Simulation summary

HISS run on Mg₂AgAlSe₄ [I4̄2m], +2.4% (001) biaxial strain finished: theoretical smallest direct gap = 3.323 eV, energy relative to the unstrained cell = 4.391 meV/atom, mean in-plane stress, positive in tension = 1.132 GPa
DD-RSH-CAM run on monoclinic Y₂O₃, +2.25% shear deformation between [100] and [010] finished: theoretical smallest direct gap = 7.260 eV [experimental value: unstrained Y2O3 (Ia-3): band gap = 5.5 eV]
HSE run on TlLiCd₃O₄ [Cm] finished: theoretical smallest direct gap = 2.249 eV
HSE run on Ba₂SnPbO₆ [C2/m] finished: theoretical smallest direct gap = 1.401 eV
r2SCAN0 run on ScGaAl₂N₄ [P3m1], uniaxial [0001] strain of +1% finished: theoretical smallest direct gap = 5.263 eV
rev-vdW-DF2 run on Bi₂Se₃ [R3̄c], lattice parameters set to Bi₂S₃ values finished: theoretical smallest direct gap = 0.826 eV [experimental value: unstrained Bi2Se3 (rhombohedral, R-3m): band gap = 0.3 eV (single crystal)]
HSE run on B₅P₃Sb₂ [R3m], (0001) biaxial strain, ε∥ = +3%, ε⊥ = 0 finished: theoretical smallest direct gap = 1.522 eV, energy relative to the unstrained cell = 27.05 meV/atom, mean in-plane stress, positive in tension = 9.626 GPa
WC run on Ge [P4₃2₁2], (001) biaxial strain, ε∥ = +3%, ε⊥ = 0 (remark: doubtful: the gap is so narrow that the bands may be crossed or inverted) finished: theoretical smallest direct gap = 0.101 eV
HSE run on KTlH₂F₄ [I422] finished: theoretical smallest direct gap = 6.576 eV, hole mass (harmonic mean over directions) = 1.024 m_e
evGW@r2SCAN run on MgCdHgZnS₄ [Pm] finished: theoretical smallest direct gap = 2.773 eV
DSH run on ordered Ga₀.₆₂₅Al₀.₃₇₅P [P3m1], lattice parameters set to Ga₅Al₃As₈ values finished: theoretical smallest direct gap = 2.224 eV
HSE run on K₂NaH₂F [Cm] finished: theoretical smallest direct gap = 4.631 eV